[HSE06] monoclinic Ga₂S₃: E_form = -0.79 eV atom⁻¹; vs expt.: formation enthalpy -122.8 kcal/mol (298 K)
[r²SCAN] monoclinic InGa₃O₆ (Cm, No. 8): shear modulus G = 56 GPa, Young's modulus (Y) = 141 GPa
[HSE06] tetragonal NdAsO₄ (I4₁/amd, No. 141) (remark: 4f levels left out): calculated direct gap Eg^dir = 6.11 eV, calculated E_gap with SO coupling = 6.11 eV
[PBEsol] geikielite (MgTiO₃) (R3̄, No. 148), (011̄2) face: surface energy σ = 1.23 J/m²
[rev-vdW-DF2] orthorhombic GaAsSe₃ (Cmc2₁, No. 36): density ρ = 5.11 g cm⁻³, decomposition energy (negative if stable) = 31 meV per atom
[r²SCAN] tetragonal Rb₂MgZnF₆ (P4/mmm, No. 123): magnetization M = 0.00 μB per atom
[r2SCAN+rVV10] Sn8Te7S (R3m): shear modulus G = 24 GPa, Young's modulus (Y) = 59 GPa
[r²SCAN] monoclinic LiAg₇(P₂O₇)₄ (C2, No. 5): magnetization M = 0.00 μB per atom
[r²SCAN] Ti2NbGe2 (P4/mbm), (201) surface: WF = 4.40 eV
[r²SCAN] (011̄5)-oriented rhombohedral CaHf₃N₄ surface (R3̄m, No. 166): surface energy σ = 1.72 J/m²
[HSE06] monoclinic In₂Ga₄O₉ (C2/m, No. 12): calculated E_gap = 3.62 eV
[PBEsol] orthorhombic ZrVP (Pnma, No. 62): shear modulus G = 116 GPa, Young's modulus (Y) = 290 GPa
[r2SCANh] wurtsalt ZnZrN₂: calculated E_gap = 3.18 eV
[the study of a defect (r2SCAN, against HSE06's band edges)] YSc3O6 (P21/m), interstitial O: mid-gap defect formation energy in the most favourable chemical-potential limit = 2.71 eV, interstitial formation energy at mid-gap (elemental reference) = 1.61 eV
[derived from HSE06, and from the study of self-trapping (r2SCAN, with the carrier's self-interaction removed), with any spin-orbit correction] Na2ThCl6 (P42/mnm): calculated Eg (incl. any SOC shift) − small electron polaron level depth = 4.36 eV
[r²SCAN] rhombohedral Hf₂Be₁₇ (R3̄m, No. 166): V/N = 9.2 Å3/atom
[r2SCAN+D4] orthorhombic NdTe₅ (Pnma, No. 62): V/N = 35.4 Å3/atom
[PBEsol] hexagonal Ti₃SnN₂ (P6₃/mmc, No. 194): magnetization M = 0.00 μB per atom
[r²SCAN] triclinic KMg₄(PO₄)₃ (P1̄, No. 2): V/N = 11.9 Å3/atom
[r²SCAN] rhombohedral Ti₅Si (R32, No. 155): shear modulus G = 53 GPa, Young's modulus (Y) = 140 GPa
[r²SCAN] orthorhombic LaMgAl₃O₇ (Cmm2, No. 35): V/N = 12.4 Å3/atom
[r2SCAN, against HSE06's band edges] GaAl2P3 (Cc), Ge on P's site: acceptor ionization energy ΔEA from the valence band edge = 0.70 eV, depth ΔE of the deepest defect level from the closer of Ec and Ev = 0.70 eV
[r2SCAN+rVV10] Nd5Te7 (C2/m), (101) surface: WF = 4.20 eV
[RPBE] (121)-oriented tetragonal Cu₄Ag surface (I4/m, No. 87) (remark: relaxed again to a volume 8% larger than its try's): H adsorption energy (RPBE) = -0.09 eV, E_ads of OH (RPBE) = 0.22 eV, ΔE(*H) − ΔE(*OH) (GGA-RPBE) = -0.31 eV
[r2SCAN+rVV10] m-HfO₂: E_form = -3.86 eV atom⁻¹; vs expt.: formation enthalpy -1113 kJ/mol (monoclinic, 298 K)
[r²SCAN] Ti2CS (P63/mmc), (0001) surface: surface energy σ = 1.72 J/m²
[HSE06] In2Ga3P3S3 (Cm): E_form = -0.54 eV atom⁻¹
[G0W0 from r2SCAN, with spin-orbit coupling where it matters, at 300 K] tetragonal Zn₂OSe (I4̄2d, No. 122), start: r²SCAN, carriers: holes: hole DOS effective mass (G0W0) = 3.10 m_e
[r²SCAN] (120)-oriented tetragonal CdZn₄Te₅ surface (I4̄, No. 82): VBM depth below vacuum = 5.44 eV
[the study of a defect (r2SCAN, along one configuration coordinate)] BaV8O21 (P-1), Rh on V's site: FWHM of the defect emission band at 300 K = 0.48 eV, Huang-Rhys factor of the defect = 5.8
[r²SCAN] cubic Ba₄O₃ (Pm3̄m, No. 221): shear modulus G = 31 GPa, Young's modulus (Y) = 78 GPa
[r2SCAN+rVV10] trigonal BaPb₂Br₆ (P3̄1m, No. 162): shear modulus G = 6 GPa, Young's modulus (Y) = 15 GPa